We ran r2SCAN ΔSCF on r2SCAN+rVV10 geometries on an F atom (bonded to S, and to Hf of the surface) of intact adsorbed SF6 on bare monoclinic HfO2(-111) (coverage 0.76 per nm²) (remark: its lab check passed, but had no case like this; less sure, as electrons probably drifted into a level that the hole pulls down) and found that its binding energy Eb of the fluorine 1s level with respect to the vacuum level of the surface without adsorbates (calibrated to one measured line) is 694.15 eV.

When the reaction Ru(tmm)(CO)3 → Ru(tmm)(CO)3* (between the inhibitors; Ru(tmm)(CO)3 = tricarbonyl(trimethylenemethane)ruthenium) at a full inhibitor layer of trimethylamine (bound by NMe3 → C3H8N* + ½ H2; 3.2 per nm²), less one molecule per cell, on pristine Ru(0001) (at a gas pressure of 10 Pa, in a 1.57 nm² simulation cell) is calculated with transition-state theory on r2SCAN+rVV10 (remark: not checked against measurements; from a constrained structure, not a true saddle; the top may be a constrained point on the way into the layer; with estimated vibrations), the log10 of the frequency factor for reaction of the adsorbed molecule in s⁻¹ at 250 °C is 12.8 and the log10 of the rate constant from the adsorbed state in s⁻¹ at 250 °C is 9.8.

We ran RPBE ΔSCF on r2SCAN+rVV10 geometries on a Co atom (in C2CoNO3; bonded to N and 2 C, and to Si and Co of the surface) of reacted Co(CO)3(NO) (split into C2CoNO3 (on Co and Si) and CO (on Co)) on adsorbate-free CoSi2(111) cut to expose an intact Si-Co-Si sandwich layer (surface coverage 0.91 nm⁻²) (remark: its lab check passed, but had no case like this; its calibration, in a metal, may not carry over; other products may be lower; less sure for a transition metal in a compound) and found that its Co 2p3/2 core-level binding energy relative to EF (calibrated against one experimental peak) is 779.94 eV.

When W on Ga's site in ZnInGaO4 (space group R3m) is calculated with r2SCAN with HSE06 band edges (remark: spin-orbit coupling matters here, and is left out; less sure for a partly filled d or f shell; an unsure finite-size correction; the host's gap may be too narrow), the (3+/2+) triple donor level above the valence band is 2.15 eV and the (3+/2+) triple donor level below the conduction band is 0.88 eV.

We ran r2SCAN with HSE06 band edges on a Se-on-O substitution in bixbyite indium oxide (space group #206) (remark: an unsure finite-size correction; the carriers may be the host's own; a charge may not be stable; the host's gap may be too narrow) and found that its (6+/4+) transition level above the valence band is 0.44 eV and its (6+/4+) transition level below the conduction band is 2.16 eV.

When the transition state in the aqueous oxidation of the Ge-H bond of Ge(GeH3)3-H (a cluster model of germanium) by H2O2 (3 further explicit waters, etchant at 1 mol/L, one-step oxidation; at this point: Ge-O forms, H-O forms, Ge-H breaks, O-O breaks and 4 H transfers) is calculated with B3LYP-D4/C-PCM, the Ge–H distance to the leaving group is 1.665 angstrom, the modulus of the imaginary frequency ωi is 855 cm^-1, the incipient Ge–O bond length is 2.964 angstrom and the angle between the incoming and leaving groups at the reaction center is 9 degrees.

We ran DFT (r2SCAN) on an O atom (bonded to 1 In and 3 Zn; 3.71 Å from the defect) at an O vacancy (charge 0; the missing O was bonded to 2 In and 2 Zn; nearest metals In at 1.4 Å, Zn at 2.1 Å, In at 2.7 Å, Zn at 3.2 Å and Zn at 3.3 Å) in amorphous In-Zn-O with In:Zn = 1:3 (remark: such values missed their lab check; a learned potential made the glass; includes a lasting rearrangement of the glass; the sign means little, as η is near 1) and found that its C_Q(¹⁷O) is -1.49 MHz and its quadrupolar asymmetry is 0.99.

We ran rev-vdW-DF2 on CH3NCCH2 adsorbed on Ru/Si-terminated CsCl-type RuSi(110) (remark: this method missed its lab check on binding energies) and found that its Gibbs adsorption energy within the harmonic approximation at 200 °C and 10 Pa is -0.35 eV, its Gibbs adsorption energy within the harmonic approximation at 300 °C and 10 Pa is -0.05 eV and its Gibbs adsorption energy within the harmonic approximation at 400 °C and 10 Pa is 0.25 eV.

We ran PBEsol + Boltzmann transport on CuAl2-type In2Ag (remark: the same calculation in r2SCAN missed its lab check) and found that its λa at 295 K, electron mean free path from (ρλ)_a/ρph,a is 9.94 nm, its electron mean free path in the c direction at 295 K, as the ρλ product over the electron-phonon resistivity is 9.21 nm, its current-weighted average electronic mean free path in the a direction at 295 K is 10.8 nm and its current-weighted electron MFP along c at 295 K is 10.4 nm.

We ran RPBE on Cu4 cluster adsorbed on clean TiC(100) (unreacted on the surface) (remark: the same calculation in r2SCAN+rVV10 missed its lab check) and found that its energy of the heaped or upright form less the flat-lying form is 0.14 eV.

When I on S's site at the I2 stacking fault on (0001) in cadmium sulfide (space group #186) (q = +1) is calculated with DFT (r2SCAN) (remark: not checked against measurements), the dopant segregation energy at the site closest to the fault plane, taken from the side of the polar fault with the lower dopant energy, negative values meaning segregation is favored is 0.009 eV and the minimum segregation energy over sites near the planar fault, for the side of the polar fault on which the defect has the lower energy, negative if bound to the fault is -0.001 eV.

When polar orthorhombic (Pca21) HfO2 with Sc on 6.25% of the cation sites, compensating vacancies on 1.56% of the O sites and uncompensated vacancies on 3.12% of the O sites (stress-free, one quasi-random Hf30Sc2O61 cell) is calculated with DFT (PBEsol) (remark: not checked against measurements), the Hill-averaged bulk modulus is 208 GPa and the polycrystalline shear modulus in the Hill approximation is 102 GPa.

We ran ωB97M-V//PBE0-D3(BJ) on the gas-phase reaction TeH(NEt2) → TeH(NHEt) + C2H4 (remark: not checked against measurements) and found that its one-step activation enthalpy at 298 K is 273.9 kJ mol⁻¹, its one-step free-energy barrier, ΔG‡, at T = 298 K and p = 1 bar is 272 kJ mol⁻¹, its one-step free-energy barrier, ΔG‡, at T = 500 K and p = 1 bar is 271 kJ mol⁻¹ and its one-step free-energy barrier, ΔG‡, at T = 700 K and p = 1 bar is 271 kJ mol⁻¹.

When gaseous [BCl2(OMe)]2 is calculated with PBE0-D3(BJ), the magnitude of the dipole moment is 0.87 D, the energy of the highest occupied molecular orbital is -8.50 eV, the theoretical HOMO/LUMO gap, ΔEH-L is 8.18 eV, the zero-point vibrational correction is 267.9 kJ mol⁻¹, the S° at T = 298 K is 455 J/(mol K) and the harmonic frequency of the strongest IR band is 874 cm^-1.

We ran r2SCAN+rVV10 on a free-standing (101) film of 8 cation layers cut from polar orthorhombic (Pca21) Hf0.5Zr0.5O2 (polar axis c, Hf and Zr in alternate planes, 1×2 cell, with 3 × (OH⁻ added on the positive face and H⁺ added on the negative face) per 74 Å² cell) (remark: not checked against measurements) and found that its avg. bond length (cation layer no. 7 from the +P surface) is 2.131 angstrom and its avg. bond length (cation layer no. 8 from the +P surface) is 2.075 angstrom.

When the reaction cyclo[CH(Si)CHCHCHCH]* → (Cp)* + Si* on Si-terminated ZrSi2(021) (axes c < a < b) is calculated with harmonic transition-state theory on r2SCAN+rVV10//rev-vdW-DF2 (remark: the same calculation in rev-vdW-DF2 missed its lab check on barriers; the saddle has no imaginary mode on a rigid slab), the lg(k_fwd/s⁻¹) at 200 °C is 8.6, the lg(k_fwd/s⁻¹) at 300 °C is 9.2, the lg(k_fwd/s⁻¹) at 400 °C is 9.6 and the base-10 logarithm of the per-site reverse rate constant in s⁻¹ at 300 °C and unit coverages is 7.5.

We ran r2SCAN+rVV10 on the reaction O-H* + WCl5 → O-WCl4* + HCl at a full inhibitor layer of bis(dimethylamino)dimethylsilane (bound by SiMe2(NMe2)2 + H* → SiC4H12N* + C2H7N; 1.8 per nm²), less one molecule per cell, on a-Al2O3 with a surface OH coverage of 7.2 per nm² (slab cell with a surface area of 1.11 nm²) (remark: one patch of a glass that a learned potential made; the slab has a lower form) and found that its interatomic distance between the reacting hydrogen and chlorine atoms at the transition state is 1.48 angstrom, its interatomic distance between the reacting tungsten and oxygen atoms at the transition state is 1.88 angstrom, its interatomic distance between the reacting oxygen and hydrogen atoms at the transition state is 1.30 angstrom and its interatomic distance between the reacting tungsten and chlorine atoms at the transition state is 2.67 angstrom.

When a vacancy of Pb paired with a vacancy of O at the head-to-tail 90° domain wall on (101) in tetragonal PbTiO3 (charge 0, defect at (0, 0, 0) and (-0.5, -0.5, 0) of the non-polar parent's cell, one defect per 89 Å² of wall) is calculated with r2SCAN on r2SCAN+rVV10 geometries (remark: not checked against measurements; a lower bound), the ΔE_barrier for the DW to pass the defect, overall, easier direction is 0.344 eV, the overall barrier to wall passage through the defect, higher-barrier direction is 0.725 eV and the barrier to domain-wall motion in the defect-free reference, same wall area is 0.047 eV.

When the second transition state in the aqueous cleavage of the Si-Si bond of Si(SiH3)2(OH)-SiH3 (a cluster model of silicon) by F⁻ (3 further explicit waters, etchant at 1 mol/L, associative path; at this point: Si-Si breaks and H transfer) is calculated with ωB97M-V/SMD//B3LYP-D4, the WBI of the Si–Si bond to the leaving group is 0.07, the IAO-derived charge of the silicon center is 1.10 e and the IAO-derived partial atomic charge on the Si being displaced is -0.27 e.

When a 3-atom Ti cluster on monolayer h-BN (lowest form found, unreacted with the surface) is calculated with r2SCAN+rVV10 (remark: this method missed its lab check), the island binding energy per atom with respect to well-separated adatoms (> 0 if bound) is 1.35 eV, the energy cost of splitting off one atom as an isolated adatom is 2.85 eV, the E/atom above the bulk metal is 2.69 eV and the energy released per atom on forming the adsorbed cluster from free gas-phase atoms (positive if exothermic) is 2.18 eV.

We ran DFT (r2SCAN) on a Zn atom (bonded to 4 O; 3.37 Å from the defect) at an O vacancy holding one H (charge +1; as H on metal; the missing O was bonded to 3 Ga; nearest metals Ga at 1.7 Å, Ga at 2.7 Å, Zn at 3.2 Å, Ga at 3.3 Å and Zn at 3.5 Å) in amorphous 1:2:1 indium-gallium-zinc oxide (remark: such values missed their lab check; a learned potential made the glass) and found that its nuclear quadrupole coupling constant C_Q of ⁶⁷Zn is -26.5 MHz and its quadrupolar asymmetry is 0.14.

When a Mo interstitial defect in gallium nitride (net magnetization 2 μB (q = +4), 3 μB (q = +3), metastable geometry for q = +4) is calculated with HISS (remark: an unsure charge correction), the ΔQ (+4/+3) is 2.49 amu^½ Å and the maximum displacement of any atom between the q = +4 and q = +3 geometries is 0.15 angstrom.

When a free-standing (100) film of 4 cation layers cut from polar orthorhombic (Pca21) ZrO2 (polar axis c, with 2 H2O taken up on each face per 26 Å² cell) is calculated with PBEsol on r2SCAN+rVV10 geometries (remark: not checked against measurements), the energy measured from the monoclinic (P21/c) bulk and a reservoir of free H2O at 0 K is -24.4 meV per cation and the energy of the uncleaved crystal above the bulk monoclinic phase (space group P21/c) is 52.3 meV per cation.

When the gas-phase dissociative ionization e⁻ + IrCp(NMe3) → IrCp + NMe3⁺ + 2 e⁻ is calculated with B2GP-PLYP-D3(BJ)//ωB97X-D3(BJ) (remark: not checked against measurements), the 0 K thermochemical threshold energy is 9.62 eV.

When the band of the bend of NH bonded to two Si (the higher in wavenumber of 2 such; 3 modes per cell) at the reacting site after the step N-H* + SiH2I2 → N-SiH2I* + HI on NH2/NH-terminated β-Si3N4(0001) (6.0 NH2 nm⁻², 6.0 NH nm⁻²) (A_cell = 1.5 nm²) is calculated with DFT (PBEsol) (remark: not checked against measurements; the product may have lower forms; rough, from few k-points), the IIR per cell (in-plane, x + y) is 540 km/mol.

We ran PBEsol on r2SCAN geometries on a recoiling Ge atom in germanium (space group #227) (E_PKA = 11.9 eV, single run, coordination 4 Ge, 144-atom box, 0 K, recoil angle ≈3° to [111] and 3° to a PKA-to-neighbor bond vector, impact parameter b = 0.1 Å for Ge 2.5 Å ahead) (remark: not checked against measurements) and found that its total formation energy of the relaxed residual defects is 4.45 eV.

We ran RPBE//rev-vdW-DF2 on Mo((CH3)3CN)2(C2H4)Cl adsorbed on Mo(110) (remark: the same calculation in rev-vdW-DF2 missed its lab check; some starts fell apart, so it may be short-lived) and found that its energy of formation from Mo(s), CH4(g), NH3(g), HCl(g) and H2(g) is 7.87 eV.

When gaseous Ru(acac)(cod) (name: (acetylacetonato)(1,5-cyclooctadiene)ruthenium) is calculated with ωB97M-V without VV10//ωB97X-D3(BJ), the magnitude of the dipole moment is 1.29 D.

When V_Si near the interface of 4H-SiC with SiO2 on both polar c-plane faces (interface 1: SiO2 on the (0001) Si-polar face of 4H-SiC, site 5.8 Å into the 4H-SiC, 4 C neighbours) is calculated with hybrid DFT (HSE06) (remark: one site in one model; the defect moves or rebonds away from this site), the total spin magnetic moment (q = +1) is 1 Bohr magnetons, the shortest C···C separation across the vacancy, charge state +1 is 1.52 angstrom and the largest Hirshfeld-projected spin on any one atom, an C atom, charge state +1 is 0.47 Bohr magnetons.

We ran B3LYP-D4/C-PCM on Si–C bond cleavage by H3PO4 in the low-k organosilicate cluster model SiF3-CH3 in aqueous solution (3 additional explicit water molecules, 1 M etchant, associative mechanism) (remark: this method missed its lab check) and found that its G(top) − G(bottom) at 25 °C for the two points that set the ωB97M-V barrier is 165.2 kJ mol⁻¹.

When AlN (wurtzite), Zn content 4.17% and Zr content 4.17% of cation sites (fully relaxed, single Al44Zn2Zr2N48 SQS) is calculated with DFT-LDA (remark: the same calculation in r2SCAN+rVV10 missed its lab check), the in-plane optical dielectric constant (perpendicular to c) is 4.72 and the high-frequency dielectric constant parallel to the c axis is 4.97.

We ran DFT-LDA on wurtzite ZnO containing 8.33 at.% calcium relative to total cations (film orientation (0001), +3% biaxial strain, Zn44Ca4O48 simulation cell, one quasi-random structure) (remark: not checked against measurements) and found that its ε11^S (static, ⊥ c) is 9.64 and its ε∥(0) for E ∥ c at fixed strain is 11.22.